Compound; Space group; System; Functional; Remark; Result
C-type yttrium sesquioxide; -; V_O defect; r²SCAN with HSE06 band edges; further charges may be stable; "(2+/+) thermodynamic transition level above the valence band edge 2.97 eV; (2+/+) thermodynamic transition level below the conduction band edge 2.68 eV; (+/0) thermodynamic transition level above the valence band edge 4.19 eV; (+/0) thermodynamic transition level below the conduction band edge 1.46 eV; (0/-) thermodynamic transition level above the valence band edge 5.29 eV; (0/-) thermodynamic transition level below the conduction band edge 0.36 eV"
P3Re; #62; -; HSE06 + spin-orbit coupling; -; "σa/τ (undoped, 300 K) 0.0010 ×10¹⁸ per Ω m s; σa/τ (undoped, 600 K) 0.11 ×10¹⁸ per Ω m s; σa/τ (undoped, 900 K) 0.59 ×10¹⁸ per Ω m s; b-axis electrical conductivity per relaxation time σ/τ of the undoped material at 300 K 0.00027 ×10¹⁸ per Ω m s; b-axis electrical conductivity per relaxation time σ/τ of the undoped material at 600 K 0.041 ×10¹⁸ per Ω m s; b-axis electrical conductivity per relaxation time σ/τ of the undoped material at 900 K 0.41 ×10¹⁸ per Ω m s"
CdO7P2Rb2; #14; -; DFT (r2SCAN); -; "root-mean-square displacement of Rb along one axis at 0 K 0.054 Å; root-mean-square displacement of Cd along one axis at 0 K 0.041 Å; root-mean-square displacement of P along one axis at 0 K 0.046 Å; root-mean-square displacement of O along one axis at 0 K 0.066 Å"
Au2IrMg4; #166; Au-197 Mossbauer data; DFT (r2SCAN); -; "nuclear quadrupole splitting of Au -0.57 mm/s; zz component of the Au electric-field-gradient tensor in its principal axis system -5.42 ×10²¹ V/m²; Au quadrupolar asymmetry parameter ηQ 0.00"